{"compound": "Ce2Cu2O2TeS", "space_group": "Imma", "method": "SevenNet-0 (machine-learned potential)", "E_form [eV atom⁻¹]": -1.88}
{"compound": "Ir3Ni", "space_group": "P4/mmm", "method": "r2SCAN", "E_form [eV atom⁻¹]": 0.02}
{"compound": "Pt6Zn8Al", "space_group": "R-3", "method": "PET-OMAD-S (machine-learned potential)", "E_form [eV atom⁻¹]": -0.46}
{"compound": "BaBiCuS3", "space_group": "Cmcm", "method": "optPBE-vdW", "E_form [eV atom⁻¹]": -1.09}
{"compound": "Be3HgTe4", "space_group": "P-43m", "method": "r2SCAN+rVV10", "E_form [eV atom⁻¹]": -0.33}
{"compound": "PtNi6", "space_group": "R-3", "method": "PET-OMat-S (machine-learned potential)", "E_form [eV atom⁻¹]": -0.04}
{"compound": "In5GaP2Sb4", "space_group": "Cm", "method": "PET-MAD-S 1.6 (machine-learned potential)", "E_form [eV atom⁻¹]": -0.24}
{"compound": "Hf2ZrNbN4", "space_group": "P-6m2", "method": "PET-MAD-S 1.6 (machine-learned potential)", "E_form [eV atom⁻¹]": -1.80}
{"compound": "Zr6MnSnPb", "space_group": "P-6", "method": "PBEsol", "E_form [eV atom⁻¹]": -0.33}
{"compound": "FeRuPd2Ni4B4", "space_group": "Amm2", "method": "r2SCAN", "E_form [eV atom⁻¹]": -0.08}
{"compound": "Hf4Ni4BiSb3", "space_group": "Fmm2", "method": "N12", "remark": "doubtful: it includes the strain energy of another functional's geometry", "E_form [eV atom⁻¹]": -0.46}
{"compound": "Ag2V2TiS6", "space_group": "C2/m", "method": "BLYP", "remark": "doubtful: it includes the strain energy of another functional's geometry", "E_form [eV atom⁻¹]": -0.78}
{"compound": "Ta2Nb5N7", "space_group": "P-6m2", "method": "HSE06", "E_form [eV atom⁻¹]": -1.29}
{"compound": "Hf10Zn4AlGa", "space_group": "Cmmm", "method": "HSE06", "E_form [eV atom⁻¹]": -0.17}
{"compound": "TaW3Mo8", "space_group": "Immm", "method": "PET-MAD-S 1.6 (machine-learned potential)", "E_form [eV atom⁻¹]": -0.05}
{"compound": "Ti5RhSb2", "space_group": "I4/mcm", "method": "r2SCAN+SOC", "remark": "doubtful: it includes the strain energy of another functional's geometry", "E_form [eV atom⁻¹]": -0.58}